Calculated properties

Formula & Space group & Theory & Result \\
\hline
TaCoSr$_3$O$_7$ & Fmm2 & r2SCAN+U & m$_h$* (∥ a) 0.43 mₑ; effective hole mass parallel to b 0.60 mₑ \\
Rb$_4$HgAs$_2$ & R$\bar{3}$m & r2SCAN+rVV10 & hole effective mass in the ab plane 2.2 mₑ; hole effective mass along c 5.5 mₑ \\
KNaCeBr$_6$ & P4$_2$nm & r2SCAN+rVV10 & hole effective mass in the ab plane 2.3 mₑ; hole effective mass along c 3.2 mₑ \\
C13H10Cl2O3 & P-1 & r2SCAN+rVV10 & effective mass of holes in a direction inclined at 18° to [11$\bar{1}$] 3.1 mₑ; effective mass of holes in a direction inclined at 7° to [1$\bar{1}$0] 4.8 mₑ; effective mass of holes in a direction inclined at 5° to [111] 32 mₑ \\
C$_{16}$H$_{16}$N$_2$O$_4$ & P$\bar{1}$ & r2SCAN+rVV10 & m$_h$* (11° from b) 1.9 mₑ; m$_h$ at 12° to [100] 5.3 mₑ; out-of-plane hole effective mass (⊥ ab) 25 mₑ \\
NbS$_2$Br$_2$ & P$\bar{1}$ & r2SCAN+rVV10 & hole mass 3° off the c-axis 1.3 mₑ; effective mass of holes in a direction inclined at 24° to [110] 5.0 mₑ; m$_h$* (11° from b*) 10 mₑ \\
Na$_2$SeO$_4$ & Fddd & r2SCAN & hole effective mass along c 4.4 mₑ; effective hole mass parallel to b 6.1 mₑ; m$_h$* (∥ a) 14 mₑ \\
C$_{16}$H$_{22}$Cl$_6$F$_2$N$_2$Sn & P$\bar{1}$ & r2SCAN+rVV10 & hole mass 20° off the bc-plane normal 5.2 mₑ; effective mass of holes in a direction inclined at 15° to [1$\bar{1}$0] 13 mₑ \\
cryolite-type Na$_3$ScF$_6$ & - & r2SCAN & hole effective mass at 11° from the normal to the ab plane 28 mₑ \\
Na$_2$Y$_2$SnS$_6$ & C2/m & r2SCAN & effective hole mass parallel to b 0.86 mₑ; hole mass 7° off the bc-plane normal 2.0 mₑ; hole mass 7° off the c-axis 2.7 mₑ \\
RaLaCoIrO6 & P1 & r2SCAN+U & effective mass of holes in a direction inclined at 5° to [11$\bar{1}$] 3.3 mₑ; effective mass of holes in a direction inclined at 5° to [111] 7.6 mₑ; effective mass of holes in a direction inclined at 18° to [1$\bar{1}$0] 27 mₑ \\
PdTcBr$_6$ & C2/m & r2SCAN+rVV10 & effective mass of holes in a direction inclined at 3° to [10$\bar{1}$] 0.98 mₑ; effective mass of holes in a direction inclined at 2° to [101] 14 mₑ; effective hole mass parallel to b 34 mₑ \\